DFT results

Mg2Fe3GeSi2N8 [P1]
functional: r2SCAN+DMFT at 600 K with a fixed double counting, paramagnetic, with an assumed rate for phonons
remark: sensitive to the assumed scattering
paramagnet's Seebeck coefficient at 600 K by DMFT: -15 μV/K

Fe7Co2 [P-3m1]
functional: r2SCAN+DMFT at 600 K with a fixed double counting, paramagnetic, with an assumed rate for phonons
paramagnet's Seebeck coefficient at 600 K by DMFT: 0.0 μV/K